Computed values

According to DFT-LDA, tetragonal Ge1 O4 Si1 (space group I-4) (remark: doubtful: it includes the strain energy of another functional's geometry) has an energy of mixing from SiO2 and GeO2 in the I-42d structure of 14.66 meV/atom.